With r2SCAN, we obtain for Si on Al's site in alpha-Al2O3 (space group R-3c) (net spin 1 μB at charge 0 and 0 μB at charge -1, in a metastable form at charge -1) (remark: one charge is never the lowest (negative U); such barriers missed their lab check, and real ones can be far lower) a classical electron capture barrier at charge 0 from the configuration coordinate diagram of 0.08 eV and a ΔEb for e⁻ capture (Marcus), initial charge state 0 of 0.08 eV.
With HISS, we obtain for Sb(Hf) in HZO (space group #7) (overall spin moment 1 μB when the defect charge is -4, 0 μB when it is -5) (remark: one charge is never the lowest (negative U); the same atoms are lower as another defect; an unsure charge correction; the carrier changes its orbital on the way; such barriers missed their lab check, and real ones can be far lower) a classical electron capture barrier at charge -4 from the configuration coordinate diagram of 0.02 eV and a ΔEb for e⁻ capture (Marcus), initial charge state -4 of 0.02 eV.
With HISS, we obtain for the Se(Si)-Au(Si) associate in silicon (overall spin moment 2 μB when the defect charge is +1, 1 μB when it is 0) (remark: the spin is unsure; from an extrapolated curve; such barriers missed their lab check, and real ones can be far lower) a classical electron capture barrier at charge +1 from the configuration coordinate diagram of 0.54 eV and a hole capture barrier Eb (classical, CCD, initial charge state q = 0) of 0.34 eV.
Calculations on Cu(Ti) in anatase (titania) (overall spin moment 4 μB when the defect charge is +1, 3 μB when it is 0) with HSE06 (remark: the same atoms are lower as another defect; from an extrapolated curve; such barriers missed their lab check, and real ones can be far lower) yield a classical electron capture barrier at charge +1 from the configuration coordinate diagram of 1.10 eV and a ΔEb for e⁻ capture (Marcus), initial charge state +1 of 0.73 eV.
With DD-r2SCAN, we obtain for the V(Ga)-Be(Ga) associate in gallium(III) nitride (overall spin moment 2 μB when the defect charge is 0, 3 μB when it is -1) (remark: the same atoms are lower as another defect; may be a broken-symmetry spin state; the spin is unsure; the carrier's state changes on the way, so the curve is extrapolated; the carrier changes its orbital on the way; from an extrapolated curve; such barriers missed their lab check, and real ones can be far lower) a classical electron capture barrier at charge 0 from the configuration coordinate diagram of 1.84 eV.
Calculations on C(O) in monoclinic zirconium oxide (3-coordinate O site, mean O–Zr bond length 2.09 Å, spin-only moments 0 μB (charge +6) and 1 μB (charge +5)) with r2SCAN (remark: it has rearranged away from the named sites; one charge is never the lowest (negative U); an unsure charge correction; from an extrapolated curve; such barriers missed their lab check, and real ones can be far lower) yield a classical electron capture barrier at charge +6 from the configuration coordinate diagram of 0.08 eV and a ΔEb for e⁻ capture (Marcus), initial charge state +6 of 0.01 eV.
Calculations on interstitial W in monoclinic HfO2 (space group P21/c) (net spin 1 μB at charge +3 and 0 μB at charge +2) with HISS (remark: such barriers missed their lab check, and real ones can be far lower) yield a classical electron capture barrier at charge +3 from the configuration coordinate diagram of 1.08 eV and a ΔEb for e⁻ capture (Marcus), initial charge state +3 of 0.90 eV.
Calculations on the Sn(Si)-Mg(Si) associate in α-quartz silicon dioxide (space group #154) (overall spin moment 0 μB when the defect charge is 0, 1 μB when it is -1) with r2SCAN (remark: it has rearranged away from the named sites; a lower electronic state was found; the carrier moves to other atoms on the way, and a lower barrier may exist; one vibration describes it poorly; such barriers missed their lab check, and real ones can be far lower) yield a classical electron capture barrier at charge 0 from the configuration coordinate diagram of 0.22 eV and a ΔEb for e⁻ capture (Marcus), initial charge state 0 of 0.20 eV.
With r2SCAN, we obtain for Cl on O's site in cubic Y2O3 (space group Ia-3) (net spin 1 μB at charge 0 and 2 μB at charge -1) (remark: the carrier changes its orbital on the way; the host also self-traps holes; from an extrapolated curve; such barriers missed their lab check, and real ones can be far lower) a hole capture barrier Eb (classical, CCD, initial charge state q = -1) of 2.10 eV and a nonradiative hole capture barrier in the Marcus approximation, charge state -1 before capture of 2.18 eV.
Calculations on a vacancy of Sn in rutile SnO2 (space group P42/mnm) (net spin 0 μB at charge 0 and 1 μB at charge -1, in a metastable form at charge 0) with DD-r2SCAN (remark: the same atoms are lower as another defect; a lower electronic state was found; one vibration describes it poorly; such barriers missed their lab check, and real ones can be far lower) yield a classical electron capture barrier at charge 0 from the configuration coordinate diagram of 0.48 eV and a hole capture barrier Eb (classical, CCD, initial charge state q = -1) of 0.01 eV.
Calculations on Cr(Zn) in zinc blende ZnS (overall spin moment 3 μB when the defect charge is +1, 4 μB when it is 0) with DD-r2SCAN (remark: from an extrapolated curve; such barriers missed their lab check, and real ones can be far lower) yield a hole capture barrier Eb (classical, CCD, initial charge state q = 0) of 0.22 eV.
With HISS, we obtain for Zn on In's site in bixbyite In2O3 (space group Ia-3) (on the In site with 6 O neighbours at a mean 2.19 Å, net spin 2 μB at charge +1 and 1 μB at charge 0) (remark: the same atoms are lower as another defect; the carrier changes its orbital on the way; the host also self-traps holes; from an extrapolated curve; such barriers missed their lab check, and real ones can be far lower) a hole capture barrier Eb (classical, CCD, initial charge state q = 0) of 0.01 eV.